Calculated properties

Compound & Method & Computed direct band gap [eV] \\
\hline
cesium silver bismuth chloride double perovskite & HSE06+D3 & 3.87 \\